First-principles data

the aqueous cleavage of the Ge-Ge bond of GeH2F-GeH3 (a cluster model of germanium) by HF2⁻ (3 further explicit waters, etchant at 1 mol/L, associative path) was studied in ωB97M-V/C-PCM//B3LYP-D4 (remark: this method missed its lab check), where its Gibbs free energy of the reactant complex relative to the separated reactants at 25 °C equals 26.4 kJ/mol, its Gibbs energy change from the separated reactants to the first intermediate (adduct) at 25 °C equals 20.2 kJ/mol, its Gibbs energy of the second transition state relative to the separated reactants (Ge-F forms, Ge-Ge breaks and H transfer, 25 °C) equals 126.8 kJ/mol, its Gibbs free energy change at 25 °C from the separated reactants to the second intermediate, with the bond broken and a new group bonded to the central atom equals 117.7 kJ/mol, its G_rel of the 3rd TS (H transfer, T = 25 °C, zero at separated reactants) equals 120.7 kJ/mol and its ΔGPC relative to isolated reactants (T = 25 °C) equals -0.9 kJ/mol.
Within LC-ωPBE-D3(BJ)/SMD//B3LYP-D4, the aqueous cleavage of the Si-O bond of Si(OH)2F-OSi(OH)3 (a cluster model of SiO2) by water (helped by HF) (3 further explicit waters, etchant at 1 mol/L, associative path) (remark: this method missed its lab check) is found to have a Gibbs free energy of the reactant complex relative to the separated reactants at 25 °C of 18.1 kJ/mol, a free energy of the adduct intermediate relative to the isolated reactants at 25 °C of 46.8 kJ/mol, a free energy of the second transition state (Si–O bond breaking and 3 hydrogen transfers) with respect to the isolated reactants at 25 °C of 77.8 kJ/mol and a ΔGPC relative to isolated reactants (T = 25 °C) of 29.1 kJ/mol.
Within ωB97M-V/C-PCM//B3LYP-D4, aqueous Si–N cleavage of the Si(NH₂)₂(OH)-NHSiH₃ cluster model of SiN_x with water as the reactant and H₃PO₄ as the promoter (3 additional explicit water molecules, 1 M etchant, associative mechanism) (remark: this method missed its lab check) is found to have a Gibbs free energy of the reactant complex relative to the separated reactants at 25 °C of -1.6 kJ/mol, a Gibbs energy change from the separated reactants to the first intermediate (adduct) at 25 °C of -36.4 kJ/mol, a free energy of the second transition state (2 hydrogen transfers) with respect to the isolated reactants at 25 °C of -16.0 kJ/mol, a relative free energy at 25 °C of the adduct formed as the second intermediate, with the sum of the isolated reactants set to zero of -49.8 kJ/mol, a free energy of the Si–O bond-forming transition state TS3 relative to the isolated reactants at 25 °C of -18.3 kJ/mol and a G(INT3, adduct) − G(separated reactants) at 25 °C of -28.7 kJ/mol.
the aqueous cleavage of the Ge-Ge bond of GeH2(GeH3)-GeH3 (a cluster model of germanium) by two HF (3 additional explicit water molecules, 1 M preassociated etchant, direct pathway without adduct formation) was studied in r2SCAN-D4/SMD//B3LYP-D4 (remark: this method missed its lab check), where its Gibbs free energy of the reactant complex relative to the separated reactants at 25 °C equals 30.8 kJ/mol, its free energy of activation (ΔG‡) measured from the separate reactants for Ge-Ge bond rupture accompanied by Ge-F bond formation and 5 hydrogen transfers at 25 °C equals 158.9 kJ/mol and its ΔGPC relative to isolated reactants (T = 25 °C) equals 43.5 kJ/mol.
the hydrolysis of the Si–F bond in SiH(SiH₃)₂–F (a cluster model of halogen-etched silicon) in aqueous solution (microsolvated by 3 additional waters, in pure water, associative channel) was studied in r2SCAN-D4/SMD//B3LYP-D4 (remark: this method missed its lab check), where its Gibbs free energy of the reactant complex relative to the separated reactants at 25 °C equals 18.7 kJ/mol, its free energy of the adduct intermediate relative to the isolated reactants at 25 °C equals 57.3 kJ/mol and its ΔGPC relative to isolated reactants (T = 25 °C) equals 20.7 kJ/mol.
the aqueous cleavage of the Si-Sn bond of Si(OH)3-SnH3 (a cluster model of SiGeSn) by OH⁻ (3 further explicit waters, etchant at 1 mol/L, associative path) was studied in ωB97M-V/SMD//B3LYP-D4 (remark: this method missed its lab check), where its Gibbs free energy of the reactant complex relative to the separated reactants at 25 °C equals -16.1 kJ/mol, its Gibbs free energy of the first transition state (Si-O bond formation and H transfer) relative to the separated reactants at 25 °C equals 33.9 kJ/mol, its Gibbs energy change from the separated reactants to the first intermediate (adduct) at 25 °C equals 5.0 kJ/mol, its ΔG of TS2 vs. separated reactants (Si–Sn cleavage, 25 °C) equals 22.9 kJ/mol, its Gibbs free energy change at 25 °C from the separated reactants to the second intermediate, with the bond broken and a new group bonded to the central atom equals -82.6 kJ/mol and its G_rel of the 3rd TS (H transfer, T = 25 °C, zero at separated reactants) equals -36.2 kJ/mol.
Within PBE0-D3(BJ)/SMD//B3LYP-D4, the wet-etch reaction in which aqueous OH⁻ cleaves the Si-N bond of SiH(NH₂)₂-NHSiH₃ (a molecular model of polysilazane or H-rich nitride) (3 additional explicit water molecules, 1 M etchant, associative mechanism) (remark: this method missed its lab check) is found to have a Gibbs free energy of the reactant complex relative to the separated reactants at 25 °C of 25.2 kJ/mol, a Gibbs free energy of the first transition state (Si-O bond formation) relative to the separated reactants at 25 °C of 56.3 kJ/mol, a Gibbs energy change from the separated reactants to the first intermediate (adduct) at 25 °C of 19.1 kJ/mol, a ΔG of TS2 vs. separated reactants (H transfer, 25 °C) of 54.1 kJ/mol, a relative free energy at 25 °C of the adduct formed as the second intermediate, with the sum of the isolated reactants set to zero of 42.9 kJ/mol and a ΔG‡ for Si-N bond cleavage via TS3 measured from the separated reactants at 25 °C of 51.6 kJ/mol.
Within ωB97M-V/C-PCM//B3LYP-D4, the H₃O⁺-promoted hydrolysis of the Si–N bond of the Si3N4 model cluster Si(NH₂)(OH)₂-N(SiH₃)₂ in water (3 additional explicit water molecules, 1 M etchant, associative mechanism) (remark: this method missed its lab check) is found to have a Gibbs free energy of the reactant complex relative to the separated reactants at 25 °C of -13.8 kJ/mol, a Gibbs free energy of the first transition state (Si-O bond formation) relative to the separated reactants at 25 °C of 1.8 kJ/mol, a Gibbs energy change from the separated reactants to the first intermediate (adduct) at 25 °C of -2.1 kJ/mol, a relative free energy at 25 °C of the adduct formed as the second intermediate, with the sum of the isolated reactants set to zero of 11.4 kJ/mol, a G_rel of the 3rd TS (H transfer, T = 25 °C, zero at separated reactants) of 29.3 kJ/mol and a G(INT3, adduct) − G(separated reactants) at 25 °C of -16.6 kJ/mol.
Al–O bond scission in Al(OH)₂(H₂O)-OAl(OH)₂(H₂O), a molecular model of Al₂O₃, via acidic hydrolysis with H₃O⁺ in water (hydrolysis reaction, 3 additional explicit waters, etchant concentration 1 mol/L) was studied in PBE0-D3(BJ)/SMD//B3LYP-D4 (remark: this method missed its lab check; includes the metal's uptake of water; the metal may hold too few waters; forms with a further bridge, which can be much lower, were left out), where its Gibbs free energy of the reactant complex relative to the separated reactants at 25 °C equals -39.3 kJ/mol, its Gibbs energy of activation Δ‡G from separated reactants (aluminum–oxygen bond cleavage, T = 25 °C) equals 10.6 kJ/mol and its ΔGPC relative to isolated reactants (T = 25 °C) equals -10.3 kJ/mol.
the aqueous cleavage of the Al-O bond of Al(OH)2(H2O)-OSi(OH)3 (a cluster model of a silicate of Al) by HF2⁻ (3 further explicit waters, etchant at 1 mol/L, a path on which the metal first binds the new group) was studied in PBE0-D3(BJ)/SMD//B3LYP-D4 (remark: this method missed its lab check; includes the metal's uptake of water; the metal may hold too few waters; forms with a further bridge, which can be much lower, were left out), where its Gibbs free energy of the reactant complex relative to the separated reactants at 25 °C equals -21.6 kJ/mol, its Gibbs free energy of the first transition state (Al-F bond formation and H transfer) relative to the separated reactants at 25 °C equals 4.8 kJ/mol, its free-energy difference at 25 °C (first intermediate, with the bond intact and a non-water entering group attached to the metal, minus separated reactants) equals -57.1 kJ/mol, its free energy of the second transition state (formation of the Al–F bond) relative to the isolated reactants at 25 °C equals -26.4 kJ/mol, its Gibbs free energy of the second intermediate (bond intact, new non-water ligand on the metal) relative to the separated reactants at 25 °C equals -87.3 kJ/mol and its TS3 Gibbs energy vs. free reactants (3 H transfers, 25 °C) equals -30.1 kJ/mol.
the aqueous cleavage of the Si-Si bond of SiH(OH)-SiH2 in the ring SiH(OH)(SiH2)3 (a cluster model of amorphous silicon) by water (3 additional explicit water molecules, pure water, direct pathway without an adduct) was studied in LC-ωPBE-D3(BJ)/SMD//B3LYP-D4 (remark: this method missed its lab check), where its Gibbs free energy of the reactant complex relative to the separated reactants at 25 °C equals 15.9 kJ/mol, its first-step activation free energy measured from the separated reactants (Si–O formation with Si–Si scission and H transfer, 25 °C) equals 76.4 kJ/mol, its G_rel of the intermediate after bond scission and attachment of a new group to the center (25 °C, reference: separated reactants) equals 33.5 kJ/mol, its free energy of the second transition state (2 hydrogen transfers) with respect to the isolated reactants at 25 °C equals 33.5 kJ/mol and its ΔGPC relative to isolated reactants (T = 25 °C) equals -122.9 kJ/mol.
the aqueous cleavage of the Sn-O bond of Sn(OH)3-OZn(OH)(H2O)2 (a cluster model of an oxide of In, Ga, Zn or Sn, such as IGZO or ITO) by oxalic acid (3 further explicit waters, etchant at 1 mol/L) was studied in ωB97M-V/SMD//B3LYP-D4 (remark: this method missed its lab check; includes the metal's uptake of water; the metal may hold too few waters; forms with a further bridge, which can be much lower, were left out), where its Gibbs free energy of the reactant complex relative to the separated reactants at 25 °C equals -58.8 kJ/mol and its ΔGPC relative to isolated reactants (T = 25 °C) equals -135.2 kJ/mol.
Within r2SCAN-D4/SMD//B3LYP-D4, the aqueous etch step in which water breaks the Ge-H bond of SiGe (modeled as the cluster Ge(SiH₃)(OH)₂-H) (microsolvated by 3 additional waters, in pure water, associative channel) (remark: this method missed its lab check) is found to have a Gibbs free energy of the reactant complex relative to the separated reactants at 25 °C of 5.4 kJ/mol, a free energy of the adduct intermediate relative to the isolated reactants at 25 °C of 78.9 kJ/mol, a ΔG(separated reactants → TS2) for Ge–H bond cleavage with transfer of H at 25 °C of 110.6 kJ/mol and a ΔGPC relative to isolated reactants (T = 25 °C) of -16.6 kJ/mol.
the aqueous cleavage of the Ge-H bond of Ge(SiH3)F2-H (a cluster model of SiGe) by water (3 further explicit waters, in pure water, associative path) was studied in DLPNO-CCSD(T)/CBS//B3LYP-D4 plus ωB97M-V/SMD solvation (remark: this method missed its lab check), where its Gibbs free energy of the reactant complex relative to the separated reactants at 25 °C equals 24.0 kJ/mol, its Gibbs free energy of the first transition state (Ge-O bond formation and H transfer) relative to the separated reactants at 25 °C equals 72.1 kJ/mol, its free energy of the adduct intermediate relative to the isolated reactants at 25 °C equals 48.7 kJ/mol, its ΔG(separated reactants → TS2) for Ge–H bond cleavage with transfer of H at 25 °C equals 134.0 kJ/mol and its ΔGPC relative to isolated reactants (T = 25 °C) equals 11.0 kJ/mol.
Within DLPNO-CCSD(T)/CBS//B3LYP-D4 plus ωB97M-V/SMD solvation, Ge–O bond rupture in GeH₃-OH on reaction with HCl in aqueous medium (associative route in 1 M pre-associated etchant with 3 extra explicit solvent waters) (remark: this method missed its lab check) is found to have a Gibbs free energy of the reactant complex relative to the separated reactants at 25 °C of 8.0 kJ/mol, a Gibbs free energy of the first transition state (Ge-Cl bond formation and 2 H transfers) relative to the separated reactants at 25 °C of 32.1 kJ/mol, a free energy of the adduct intermediate relative to the isolated reactants at 25 °C of -5.4 kJ/mol and a ΔGPC relative to isolated reactants (T = 25 °C) of -9.5 kJ/mol.
the cleavage of the Si–F bond in Si(OH)₃-F by aqueous H₃PO₄ (3 additional explicit water molecules, 1 M etchant, associative mechanism) was studied in r2SCAN-D4/SMD//B3LYP-D4 (remark: this method missed its lab check), where its Gibbs free energy of the reactant complex relative to the separated reactants at 25 °C equals 4.8 kJ/mol, its Gibbs free energy of the first transition state (Si-O bond formation) relative to the separated reactants at 25 °C equals 29.1 kJ/mol, its free energy of the adduct intermediate relative to the isolated reactants at 25 °C equals 17.2 kJ/mol, its G(TS2) − G(separated reactants) for Si–F bond breaking with H transfer at 25 °C equals 57.7 kJ/mol and its ΔGPC relative to isolated reactants (T = 25 °C) equals 20.8 kJ/mol.